AuPt2Zr2 [P4/mbm, no. 127] / DFT-r2SCAN / product of resistivity and electron mean free path along the least favourable axis 16.3 ×10⁻¹⁶ Ω m²
CaAu2Ga [P63/mmc] / DFT-r2SCAN / product of resistivity and electron mean free path along the least favourable axis 22.9 ×10⁻¹⁶ Ω m²
Zn3LaGe2 [C2/m, no. 12] / DFT-r2SCAN / product of resistivity and electron mean free path along the least favourable axis 24.8 ×10⁻¹⁶ Ω m²
Pt2SbTe2 [P6_3/mmc, no. 194] / r2SCAN+rVV10 / product of resistivity and electron mean free path along the least favourable axis 24.8 ×10⁻¹⁶ Ω m²
Al4Pd2LaSi [P4/nmm, no. 129] / DFT-r2SCAN / product of resistivity and electron mean free path along the least favourable axis 34.4 ×10⁻¹⁶ Ω m²
Pt3Rh3Mo2 [Pm, no. 6] / DFT-r2SCAN / product of resistivity and electron mean free path along the least favourable axis 11.9 ×10⁻¹⁶ Ω m²
Al2Pd3Zr3 [P6_3/mcm, no. 193] / DFT-r2SCAN / product of resistivity and electron mean free path along the least favourable axis 24.7 ×10⁻¹⁶ Ω m²
YB2C [P42/mbc] / DFT-r2SCAN / product of resistivity and electron mean free path along the least favourable axis 64.6 ×10⁻¹⁶ Ω m²
La4Bi2AsN2 [C2/m] / r2SCAN+rVV10 / product of resistivity and electron mean free path along the least favourable axis 265 ×10⁻¹⁶ Ω m²
SnIn3Mg4Ba2 [P-4m2, no. 115] / DFT-r2SCAN / product of resistivity and electron mean free path along the least favourable axis 39.2 ×10⁻¹⁶ Ω m²
Sc2W2C3 [C2/m] / DFT-r2SCAN / product of resistivity and electron mean free path along the least favourable axis 40.3 ×10⁻¹⁶ Ω m²
Pt4Sc3Ca2 [P2_1/c, no. 14] / DFT-r2SCAN / product of resistivity and electron mean free path along the least favourable axis 39.9 ×10⁻¹⁶ Ω m²
Ag4IrSc5 [P4/mmm, no. 123] / DFT-r2SCAN / product of resistivity and electron mean free path along the least favourable axis 13.6 ×10⁻¹⁶ Ω m²
Ag5Pt6 [C2/m, no. 12] / DFT-r2SCAN / product of resistivity and electron mean free path along the least favourable axis 24.5 ×10⁻¹⁶ Ω m²
Pd12Mg3Sc [P4/mmm, no. 123] / DFT-r2SCAN / product of resistivity and electron mean free path along the least favourable axis 14.0 ×10⁻¹⁶ Ω m²
AlGa4Au3La2 [P-4m2, no. 115] / DFT-r2SCAN / product of resistivity and electron mean free path along the least favourable axis 30.3 ×10⁻¹⁶ Ω m²
In3ZnMg3 [Cmmm, no. 65] / DFT-r2SCAN / product of resistivity and electron mean free path along the least favourable axis 14.8 ×10⁻¹⁶ Ω m²
Ba3Lu2OsO9 [P-3m1] / DFT-r2SCAN / product of resistivity and electron mean free path along the least favourable axis 122 ×10⁻¹⁶ Ω m² / charge-current spin polarization Pj 100 %
VMo4 [C2/m] / DFT-r2SCAN / product of resistivity and electron mean free path along the least favourable axis 8.22 ×10⁻¹⁶ Ω m²
In5Pd3Ba2 [Ibam, no. 72] / DFT-r2SCAN / product of resistivity and electron mean free path along the least favourable axis 33.0 ×10⁻¹⁶ Ω m²
SrAgVTe3 [P21/m] / r2SCAN+rVV10 / product of resistivity and electron mean free path along the least favourable axis 109 ×10⁻¹⁶ Ω m² / charge-current spin polarization Pj 81 %
Bi2AuPd9 [P4/mmm, no. 123] / DFT-r2SCAN / product of resistivity and electron mean free path along the least favourable axis 28.2 ×10⁻¹⁶ Ω m²
Al7Au2Mg3 [R-3m, no. 166] / DFT-r2SCAN / product of resistivity and electron mean free path along the least favourable axis 33.1 ×10⁻¹⁶ Ω m²
Mo5Hf [Cmmm, no. 65] / DFT-r2SCAN / product of resistivity and electron mean free path along the least favourable axis 8.42 ×10⁻¹⁶ Ω m²